compound  symmetry  case  functional  remark  result
BiAg2Pd5  I4/mmm  -  DFT-r2SCAN  -  B0 141 GPa
Sn2Te3  Pnma  -  vdW-DF3-opt2  -  magnetic moment per atom 0.0 μB/atom
Pt4Mn  I4/m  -  DFT-r2SCAN  -  B0 227 GPa
LaMg6Zn2  P4/mmm  (112) surface  DFT-r2SCAN  on (112), next to La and Mg  Ea(H2(g) dissociative adsorption, r2SCAN) 0.014 eV; dissociation barrier of adsorbed H2 (r2SCAN) 0.16 eV; r²SCAN transition state energy for dissociative chemisorption of H2 0.01 eV
ZnK2O2  Ibam  -  derived from HSE06, and from the study of self-trapping (r2SCAN, with the carrier's self-interaction removed)  -  calculated band gap minus the self-trapped hole level depth 2.52 eV
TaYSr2O6  P2_1/c  -  DFT-r2SCAN  -  density ρ 6.38 g cm⁻³; decomposition energy ΔEd (compound minus competing phases) -45 meV/atom; cohesive energy 6.72 eV atom⁻¹
Sn2SiSe6  Ibam  -  r2SCAN+rVV10  -  ΔHf -0.4 eV atom⁻¹
L10 GaTi  -  spin-restricted  DFT-r2SCAN  -  ΔHf -0.5 eV atom⁻¹
AuPt2Th2  P4/mbm  (201) face  the study of adsorption in BEEF-vdW (on RPBE's structures)  -  BEEF-vdW ensemble spread of the H* binding energy 0.13 eV; Bayesian error estimate for the CO adsorption energy (BEEF-vdW) 0.17 eV; standard deviation of E_ads(H) − E_ads(CO) over the BEEF-vdW ensemble 0.16 eV
Co2CuS4  Fd-3m  -  DFT-r2SCAN  -  rigidity modulus 48 GPa; modulus of elasticity in tension 127 GPa
Ag7Na6  R-3m  -  DFT-r2SCAN  -  density ρ 5.20 g cm⁻³; decomposition energy ΔEd (compound minus competing phases) 17 meV/atom; cohesive energy 2.08 eV atom⁻¹; density of states at the Fermi level 0.30 per eV per atom
MnCo5Ge2  I4/mmm  -  DFT-r2SCAN  -  largest atom-resolved magnetic moment 3.45 Bohr magnetons; magnetization 1.31 T; absolute spin polarisation at the Fermi level 6 %; min(E_non-FM) − EFM 33 meV per magnetic atom
Al2S3  R-3c  (0001) surface  DFT-r2SCAN  -  γ_surf 0.3 J m-2
ordered Hg0.5Cd0.5Te  P-4m2  -  HSEsol  -  calculated band gap Eg 0.7 eV
RuYB2  Pnma  (101) face  DFT-r2SCAN  -  γ_surf 1.8 J m-2
SnPt2Y  P6_3/mmc  (20-23) face  DFT-r2SCAN  -  γ_surf 1.4 J m-2
NdFeO3  Pnma  element: Fe  PBEsol+U+V  -  average linear-response Hubbard U 6.20 eV; average intersite interaction V with the ligands from linear-response theory 0.91 eV; d character of the VBM (PBEsol+U+V) 13 %
ordered Hg0.5Zn0.5S  I-42d  -  DFT-HSE06  -  calculated minimum vertical gap between the valence and conduction bands 1.62 eV; calculated band gap including spin-orbit coupling 1.62 eV
ordered Ga0.75Al0.25P  I-42m  -  r2SCAN+rVV10  -  B0 91 GPa
KSbS2  C2/c  -  DFT-r2SCAN  -  ε_STH − ε_VBM 0.41 eV; EST (hole) 0.01 eV
RuNi16Mn15  Fm-3m  -  DFT-r2SCAN  -  magnetic moment per atom 2.3 μB/atom
TiFe5  Cmmm  (110) surface  DFT-r2SCAN  -  γ_surf 2.5 J m-2
Sn2SrBa3O6  P-3m1  -  an optimally tuned hybrid (PBE-based, with a spin-orbit correction)  -  calculated optimally tuned hybrid-functional separation between the lowest direct gap and the fundamental gap 0.36 eV
Cd2AgLi9  P-1  -  r2SCAN+rVV10  -  rigidity modulus 13 GPa; modulus of elasticity in tension 32 GPa
Pb2SbI  R-3m  interstitial Zn  the study of a defect (r2SCAN+rVV10, against HSE06's band edges)  -  E_f(defect) at EF = (EV + EC)/2 for the most favorable chemical potentials 1.66 eV; midgap interstitial formation energy E_form relative to the elemental phase 1.66 eV
Aurivillius-phase Nb2Bi2CaO9  -  -  DD-r2SCANH with spin-orbit coupling  -  DD-r2SCANH minimum direct gap minus fundamental gap 0.00 eV
zinc-blende ZnO  -  Ag replacing Zn  r2SCAN, against HSE06's band edges  -  acceptor ionisation energy (EA − EV) 1.55 eV; depth ΔE of the deepest defect level from the closer of Ec and Ev 0.85 eV
CaCuAs2O7  P21/c  -  DFT-PBEsol  -  density ρ 4.32 g cm⁻³; decomposition energy ΔEd (compound minus competing phases) 76 meV/atom
Co2Fe  P4/mmm  (103) face  RPBE  -  workfunction 4.6 eV
InTeS2  R-3m  (0001) surface  RPBE  -  RPBE ΔE_ads(*H) 0.49 eV
AlFe6Ge  R-3m  face: (1 1 0)  DFT-r2SCAN  -  surface energy γ of the (110) face with its energetically favored termination 1.45 J m-2; electron work function ϕ of the (110) facet in its energetically favoured termination 4.44 eV
HgAg2SI2  Cmc2_1  -  HSE06+D3  -  calculated band gap Eg 2.4 eV